DFT results

Task: estimate the r2SCAN+rVV10 result for Ba<sub>3</sub>LaS<sub>4</sub> (Cmmm, No. 65).
Answer: unscreened plasma energy of free electrons 3.07 eV, least unscreened plasma energy over polarisations 2.91 eV, lowest plasmon 1.34 eV, interband onset 0.58 eV, width of clear window above plasmon 2.03 eV and sunlight absorbed by an opaque piece 72 %

Task: estimate the r2SCAN result for PdAg<sub>2</sub>F (P4/mmm, No. 123).
Answer: unscreened plasma energy of free electrons 4.58 eV, least unscreened plasma energy over polarisations 2.23 eV, interband onset 0.54 eV, sunlight absorbed by an opaque piece 51 %, daylight through a 10 nm film 42 % and width of hyperbolic range 0.53 eV

Task: estimate the r2SCAN result for Ba<sub>2</sub>Zn<sub>6</sub>Si<sub>3</sub> (P-62m, No. 189).
Answer: unscreened plasma energy of free electrons 2.70 eV, least unscreened plasma energy over polarisations 1.89 eV, lowest plasmon 11.80 eV, interband onset 0.40 eV, sunlight absorbed by an opaque piece 50 % and daylight through a 10 nm film 16 %

Q: What does r2SCAN give for CaPd<sub>3</sub>P<sub>2</sub> (C2/m, No. 12)?
A: The unscreened plasma energy of free electrons is 3.46 eV, the least unscreened plasma energy over polarisations is 3.13 eV, the lowest plasmon is 16.61 eV, the plasmonic quality −ε1/ε2 at 633 nm is 0.63, the sunlight absorbed by an opaque piece is 42 % and the daylight through a 10 nm film is 46 %.

Q: What does r2SCAN give for dichromium nitride (I4<sub>1</sub>/amd, No. 141)?
A: The unscreened plasma energy of free electrons is 2.93 eV, the least unscreened plasma energy over polarisations is 2.16 eV, the lowest plasmon is 8.51 eV, the sunlight absorbed by an opaque piece is 53 %, the daylight through a 10 nm film is 29 % and the width of hyperbolic range is 0.00 eV.

Task: estimate the r2SCAN result for Sc<sub>6</sub>MgNi<sub>2</sub> (Immm, No. 71).
Answer: unscreened plasma energy of free electrons 1.50 eV, least unscreened plasma energy over polarisations 1.34 eV, lowest plasmon 12.76 eV, plasmonic quality −ε1/ε2 at 633 nm 0.21, sunlight absorbed by an opaque piece 42 % and daylight through a 10 nm film 30 %

Task: estimate the r2SCAN result for Nb<sub>5</sub>VRh<sub>2</sub> (P-4m2, No. 115).
Answer: unscreened plasma energy of free electrons 3.65 eV, least unscreened plasma energy over polarisations 3.44 eV, lowest plasmon 10.44 eV, plasmonic quality −ε1/ε2 at 633 nm 0.14, sunlight absorbed by an opaque piece 32 % and daylight through a 10 nm film 11 %

Q: What does r2SCAN give for Zr3TaC4 (Cmmm)?
A: The unscreened plasma energy of free electrons is 5.22 eV, the lowest plasmon is 16.84 eV, the sunlight absorbed by an opaque piece is 54 %, the daylight through a 10 nm film is 34 %, the width of hyperbolic range is 0.00 eV and the mean interband ε2 from 800 to 2500 nm is 6.8.

Task: estimate the r2SCAN result for Sc<sub>2</sub>Ag<sub>4</sub>Zn<sub>3</sub> (Fmmm, No. 69).
Answer: unscreened plasma energy of free electrons 4.70 eV, least unscreened plasma energy over polarisations 4.45 eV, lowest plasmon 11.01 eV, plasmonic quality −ε1/ε2 at 633 nm 0.38, sunlight absorbed by an opaque piece 37 % and daylight through a 10 nm film 34 %

Q: What does r2SCAN give for HfIn (P2/m)?
A: The unscreened plasma energy of free electrons is 3.91 eV, the least unscreened plasma energy over polarisations is 3.16 eV, the lowest plasmon is 14.20 eV, the sunlight absorbed by an opaque piece is 44 %, the daylight through a 10 nm film is 24 % and the width of hyperbolic range is 0.00 eV.

Q: What does r2SCAN give for MgPdAgZn (F-43m, No. 216)?
A: The unscreened plasma energy of free electrons is 8.63 eV, the lowest plasmon is 8.78 eV, the plasmonic quality −ε1/ε2 at 633 nm is 9.2, the sunlight absorbed by an opaque piece is 15 %, the daylight through a 10 nm film is 67 % and the mean interband ε2 from 800 to 2500 nm is 5.8.

Task: estimate the r2SCAN result for Rh<sub>7</sub>Ir<sub>2</sub> (P-31m, No. 162).
Answer: unscreened plasma energy of free electrons 8.11 eV, least unscreened plasma energy over polarisations 8.01 eV, lowest plasmon 9.01 eV, plasmonic quality −ε1/ε2 at 633 nm 1.0, sunlight absorbed by an opaque piece 17 % and daylight through a 10 nm film 9 %

Q: What does r2SCAN give for Nb2CrMn (P4/mmm)?
A: The unscreened plasma energy of free electrons is 5.81 eV, the least unscreened plasma energy over polarisations is 5.63 eV, the lowest plasmon is 11.13 eV, the sunlight absorbed by an opaque piece is 40 %, the daylight through a 10 nm film is 12 % and the width of hyperbolic range is 0.00 eV.

Task: estimate the r2SCAN result for SrLaAgGe (F-43m).
Answer: unscreened plasma energy of free electrons 2.34 eV, lowest plasmon 8.70 eV, sunlight absorbed by an opaque piece 47 %, daylight through a 10 nm film 19 % and mean interband ε2 from 800 to 2500 nm 21

Task: estimate the r2SCAN result for Ba<sub>2</sub>AuIn<sub>4</sub>Ge<sub>3</sub> (P-4m2, No. 115).
Answer: unscreened plasma energy of free electrons 3.14 eV, least unscreened plasma energy over polarisations 1.24 eV, lowest plasmon 11.16 eV, plasmonic quality −ε1/ε2 at 633 nm 0.04, sunlight absorbed by an opaque piece 39 % and daylight through a 10 nm film 21 %

Task: estimate the r2SCAN result for Ti3PdO (Pm-3m).
Answer: unscreened plasma energy of free electrons 3.52 eV, lowest plasmon 8.73 eV, sunlight absorbed by an opaque piece 42 %, daylight through a 10 nm film 22 % and mean interband ε2 from 800 to 2500 nm 39

Task: estimate the r2SCAN result for NbReSi (Ima2).
Answer: unscreened plasma energy of free electrons 1.76 eV, least unscreened plasma energy over polarisations 1.56 eV, lowest plasmon 22.83 eV, sunlight absorbed by an opaque piece 45 %, daylight through a 10 nm film 13 % and width of hyperbolic range 0.00 eV

Q: What does r2SCAN+rVV10 give for Rb<sub>3</sub>Ag<sub>2</sub>Br<sub>7</sub> (I4/mmm, No. 139)?
A: The unscreened plasma energy of free electrons is 2.39 eV, the least unscreened plasma energy over polarisations is 0.29 eV, the lowest plasmon is 1.69 eV, the width of clear window above plasmon is 0.00 eV, the sunlight absorbed by an opaque piece is 66 % and the daylight through a 10 nm film is 91 %.

Task: estimate the r2SCAN result for Pd<sub>3</sub>Zn<sub>8</sub> (C2/m, No. 12).
Answer: unscreened plasma energy of free electrons 6.60 eV, least unscreened plasma energy over polarisations 5.31 eV, lowest plasmon 13.72 eV, plasmonic quality −ε1/ε2 at 633 nm 0.68, sunlight absorbed by an opaque piece 29 % and daylight through a 10 nm film 29 %

Q: What does r2SCAN give for Y<sub>2</sub>Pt<sub>4</sub>Ga<sub>3</sub> (Cmce, No. 64)?
A: The unscreened plasma energy of free electrons is 3.48 eV, the least unscreened plasma energy over polarisations is 3.42 eV, the lowest plasmon is 14.20 eV, the plasmonic quality −ε1/ε2 at 633 nm is 0.08, the sunlight absorbed by an opaque piece is 42 % and the daylight through a 10 nm film is 28 %.

Q: What does r2SCAN give for Sc<sub>2</sub>Ir<sub>4</sub>AlSi<sub>3</sub> (P-4m2, No. 115)?
A: The unscreened plasma energy of free electrons is 3.91 eV, the least unscreened plasma energy over polarisations is 3.14 eV, the lowest plasmon is 20.57 eV, the sunlight absorbed by an opaque piece is 45 %, the daylight through a 10 nm film is 28 % and the width of hyperbolic range is 0.00 eV.

Task: estimate the r2SCAN result for SrZnGaAl2 (I4mm).
Answer: unscreened plasma energy of free electrons 4.82 eV, least unscreened plasma energy over polarisations 2.54 eV, lowest plasmon 12.89 eV, sunlight absorbed by an opaque piece 43 %, daylight through a 10 nm film 14 % and width of hyperbolic range 0.28 eV

Task: estimate the r2SCAN result for YbPdSb (F-43m).
Answer: unscreened plasma energy of free electrons 3.49 eV, lowest plasmon 13.84 eV, sunlight absorbed by an opaque piece 61 %, daylight through a 10 nm film 51 % and mean interband ε2 from 800 to 2500 nm 5.9

Task: estimate the r2SCAN result for Sr<sub>2</sub>Ni<sub>3</sub>PdSn<sub>4</sub> (P-4m2, No. 115).
Answer: unscreened plasma energy of free electrons 4.47 eV, least unscreened plasma energy over polarisations 3.32 eV, lowest plasmon 12.56 eV, plasmonic quality −ε1/ε2 at 633 nm 0.63, sunlight absorbed by an opaque piece 37 % and daylight through a 10 nm film 43 %

Task: estimate the r2SCAN result for FeRhIr2 (P4/mmm).
Answer: unscreened plasma energy of free electrons 5.64 eV, least unscreened plasma energy over polarisations 4.36 eV, plasmonic quality −ε1/ε2 at 633 nm 0.56, sunlight absorbed by an opaque piece 24 %, daylight through a 10 nm film 10 % and width of hyperbolic range 0.00 eV

Task: estimate the r2SCAN result for Y<sub>2</sub>Sc<sub>3</sub> (I4/mmm, No. 139).
Answer: unscreened plasma energy of free electrons 2.05 eV, least unscreened plasma energy over polarisations 1.48 eV, lowest plasmon 12.35 eV, plasmonic quality −ε1/ε2 at 633 nm 0.33, sunlight absorbed by an opaque piece 45 % and daylight through a 10 nm film 36 %

Task: estimate the r2SCAN result for ScZr<sub>2</sub>GaC (P4/mmm, No. 123).
Answer: unscreened plasma energy of free electrons 3.73 eV, least unscreened plasma energy over polarisations 3.64 eV, lowest plasmon 15.83 eV, sunlight absorbed by an opaque piece 52 %, daylight through a 10 nm film 16 % and width of hyperbolic range 0.00 eV

Task: estimate the r2SCAN result for Cu3Ga4 (C2/m).
Answer: unscreened plasma energy of free electrons 7.61 eV, least unscreened plasma energy over polarisations 6.53 eV, lowest plasmon 14.43 eV, plasmonic quality −ε1/ε2 at 633 nm 0.49, sunlight absorbed by an opaque piece 23 % and daylight through a 10 nm film 14 %

Q: What does r2SCAN give for YPt<sub>4</sub>Ag (F-43m, No. 216)?
A: The unscreened plasma energy of free electrons is 5.07 eV, the plasmonic quality −ε1/ε2 at 633 nm is 0.12, the sunlight absorbed by an opaque piece is 37 %, the daylight through a 10 nm film is 22 % and the mean interband ε2 from 800 to 2500 nm is 38.

Task: estimate the r2SCAN result for ordered Ta<sub>0.5</sub>Nb<sub>0.5</sub>Ni<sub>2</sub>Ir (Amm2, No. 38).
Answer: unscreened plasma energy of free electrons 2.24 eV, least unscreened plasma energy over polarisations 1.72 eV, lowest plasmon 15.13 eV, sunlight absorbed by an opaque piece 40 %, daylight through a 10 nm film 11 % and width of hyperbolic range 0.00 eV

Task: estimate the r2SCAN result for Mg6Rh5Ag (Cmmm).
Answer: unscreened plasma energy of free electrons 5.20 eV, least unscreened plasma energy over polarisations 4.76 eV, lowest plasmon 14.84 eV, plasmonic quality −ε1/ε2 at 633 nm 0.49, sunlight absorbed by an opaque piece 35 % and daylight through a 10 nm film 30 %

Q: What does r2SCAN give for FeRhPt<sub>2</sub> (Cmmm, No. 65)?
A: The unscreened plasma energy of free electrons is 6.60 eV, the least unscreened plasma energy over polarisations is 6.13 eV, the plasmonic quality −ε1/ε2 at 633 nm is 0.54, the sunlight absorbed by an opaque piece is 28 %, the daylight through a 10 nm film is 15 % and the width of hyperbolic range is 0.00 eV.